Computed values

Q: What does PBE+U+D3 give for a Cu atom occupying a Zn lattice site (CuZn) in Mg₂ZnO₃ (C2/c) (site fraction 1/6)?
A: The total spin moment per cell is 1 Bohr magnetons and the largest atomic spin magnetic moment is 0.678 Bohr magnetons.